When a slab model of the orthorhombic Pca21 Hf0.5Zr0.5O2 (100) surface (free-standing, 6 cation layers) (polar axis [001], Hf planes alternating with Zr planes, O → 2 Cl substitution at a coverage of 1 per 26 Å² on each surface) is calculated with PBEsol on r2SCAN+rVV10 geometries (remark: not checked against measurements; the bare film is only metastable), the energy change from the bare film (per O replaced by 2 Cl, taking up HCl and giving off H2O, negative if favorable) is -0.906 eV.
When interstitial H near the interface of pseudomorphic Ge on Si(001) (5.8 Å into the Ge from interface 1, bonded to 2 Ge at charge +1 and to 1 Ge at charge -1, EF at the Ge VBM, vs. H2 molecules) is calculated with HSE06 (remark: one site in one model; not checked against measurements), the formation energy (charge +1) is 1.79 eV and the formation energy (charge -1) is 1.78 eV.
We ran r2SCAN+rVV10//rev-vdW-DF2 on the reaction CH3CH(CH3)OH* → CH3CH(CH2)OH* + H* on Ir(111) precovered with 7.8 Cl per nm² (1.03 nm² cell) (remark: the same calculation in rev-vdW-DF2 missed its lab check on clean surfaces' barriers; the layer rearranges into a higher form than its reference, and a lower one may exist; the search may have missed a lower arrangement of the layer) and found that its activation barrier from the adsorbed reactant is 1.04 eV, its energy of the transition state relative to the gas-phase reactant is 0.31 eV and its energy of the transition state less that on the clean surface, both relative to the gas is 0.82 eV.
We ran HSE06 on an Ir-on-Dy substitution in bixbyite Dy<sub>2</sub>O<sub>3</sub> (Wyckoff 8a site, 6-fold coordinated by O, mean neighbour distance 2.28 Å) (remark: this charge state isn't settled) and found that its distance from the Ir atom to its nearest neighbour, O (charge +3) is 1.94 Å, its displacement of the Ir atom from the lattice site (charge +3) is 0.00 Å, its distance from the Ir atom to its nearest neighbour, O (charge +2) is 1.98 Å, its displacement of the Ir atom from the lattice site (charge +2) is 0.00 Å, its distance from the Ir atom to its nearest neighbour, O (charge +1) is 2.03 Å and its displacement of the Ir atom from the lattice site (charge +1) is 0.00 Å.
We ran RPBE on a single Co adatom on Co(0001) with Sb in a quarter of its top layer (remark: the adatom is metastable, as it's lower once it enters or rearranges the surface; the added element's arrangement is assumed) and found that its energy change on exchange with a surface atom is -1.425 eV.
We ran r2SCAN+rVV10 on the etch step (*N)SiF3 + HF(g) + H2O(g) → *NH + H2O(g) + SiF4(g) (HF breaking the last Si-N back bond, with H2O as the proton's relay; once the site has reacted with 2 HF; the site also has a dative bond to *NH2) on (10-10)-oriented β-Si3N4 covered by NH2 and NH species at respective areal densities of 4.5 and 4.5 per nm² (lateral cell size: 1.32 nm²) and found that its highest occupied level of the slab (before the step, relative to vacuum) is -4.98 eV, its lowest unoccupied level of the slab (before the step, relative to vacuum) is -0.89 eV, its highest occupied level of the slab (after the step, with any gaseous product gone, relative to vacuum) is -4.79 eV and its lowest unoccupied level of the slab (after the step, with any gaseous product gone, relative to vacuum) is -0.76 eV.
We ran PBEsol ΔSCF on r2SCAN geometries on the Be_Si-Sc_Si complex in 4H-SiC in No. 186 (4H polytype, charge -1, on the Si site with 4 C at 1.88 to 1.89 Å, atom: Be with 4 C at 1.77 to 2.08 Å, part of the defect) (remark: such values missed their lab check, which had only other elements; HSE06 may give another structure) and found that its core-level Be 1s binding-energy shift (relative to Be on Si's site at charge -2) is 0.66 eV.
When the gas-phase formation of Ga(NH2)3 and CH4 from Ga(CH3)(NH2)2 and NH3 by protonolysis is calculated with r2SCAN-D4//ωB97X-D3(BJ) (remark: the same calculation in ωB97M-V missed its lab check on activation energies), the activation enthalpy at 298 K (from separated reactants, singlet path) is 89.4 kJ/mol.
When interstitial hydrogen close to the interface between Al2O3 and In0.5Ga0.5As(110) (0.1 Å into the amorphous Al2O3 from interface 2, the lower (110) face of In0.5Ga0.5As against Al2O3, bonded to 1 As at charge +1, bonded to 1 As at charge -1) is calculated with HSE06 (remark: one site in one model; shallow levels aren't counted), the stable charge with the Fermi level at the VBM of In0.5Ga0.5As is 1 e and the stable charge with the Fermi level at the CBM of In0.5Ga0.5As is -1 e.
We ran HSE06 on the point defect Os_Mg in MgO (charge -1, spin 1/2, about D4h symmetry, nucleus: Os with 6 O at 2.19 to 2.43 Å, part of the defect and with the most spin) and found that its net spin on the atom (in its Voronoi cell) is 0.716 electrons, its net s spin on the atom (in its PAW sphere) is 0.183 electrons, its net p spin on the atom (in its PAW sphere) is 0.003 electrons, its net d spin on the atom (in its PAW sphere) is 0.654 electrons and its net f spin on the atom (in its PAW sphere) is -0.003 electrons.
When the reaction Ge-Se + HBr → Ge-Br + H-Se of one molecule with one Ge-Se bond in GeSe2 (amorphous) (attack at the Ge of one GeSe3 unit, 2.65 Å bond taken as typical, leaving Se shared by 3 Ge at 97° and 105° to this bond) is calculated with r2SCAN on r2SCAN+rVV10 geometries (remark: not checked against measurements; a learned potential made the glass), the energy of the molecule beside the bond before it reacts (relative to the free gas and the empty glass) is 0.38 eV.
We ran HSE06 on an O vacancy with added H near the interface of amorphous ZrO2 on amorphous Al2O3 (5.4 Å into the amorphous ZrO2 from interface 1) (remark: one site in one model; a lower structure may be missing; the passivant doesn't stay bonded at the defect; includes a wider rearrangement of the stack; not checked against measurements) and found that its binding energy (positive if bound) relative to interstitial H 5.8 Å into the amorphous ZrO2 (Fermi level at the VBM of amorphous ZrO2) is -0.52 eV and its binding energy (positive if bound) relative to interstitial H 5.8 Å into the amorphous ZrO2 (Fermi level at mid-gap of amorphous ZrO2) is -0.52 eV.
We ran r2SCAN+rVV10 on a short-circuited Hf(0001)/ZrO2(001)/Hf(0001) capacitor with a polar Pca2_1 film (8-cation-plane film, Hf (hcp) strained to match, abrupt contacts, single-domain state, P vs. cubic fluorite) (remark: the same calculation in HSE06 missed its lab check) and found that its electron barrier (interface that the polarization points away from) is 0.68 eV, its electron barrier (interface that the polarization points toward) is 0.53 eV, its hole barrier (interface that the polarization points away from) is 3.71 eV and its hole barrier (interface that the polarization points toward) is 3.86 eV.
We ran PBEsol (partly with r2SCAN force constants) + T-matrix on the point defect Mg_C in cubic diamond (C) (charge state -2) (remark: not checked against measurements; from a small supercell, whose images affect the defect strongly) and found that its lowest resonant phonon-scattering frequency (sharp or broad, from the scattering phase shifts) is 9.2 THz.
When a Si atom (bonded to 4 Cl) of intact adsorbed SiCl4 on non-crystalline HfO2 carrying 6.7 fluorine atoms per nm² of surface (adsorbed at an areal density of 0.84/nm²) is calculated with HSE06 ΔSCF on r2SCAN+rVV10 geometries (remark: not checked against measurements; one small patch, and a learned potential made the glass; the surface is metastable, as it has a lower form; at best metastable, as a reacted form is lower), the core-level Si 2p3/2 binding-energy shift (relative to Si bonded to 4 Cl in gaseous SiCl4) is -0.11 eV.
When the reaction AlH2(EtCp)* → AlH2* + (EtCp)* on Al/Co-terminated CoAl(110) is calculated with optB88-vdW//rev-vdW-DF2 (remark: the same calculation in rev-vdW-DF2 missed its lab check; an adsorbate's ring lies on the surface, and has nearly left its metal; the saddle has no imaginary mode on a rigid slab), the activation barrier from the adsorbed reactant is 0.58 eV.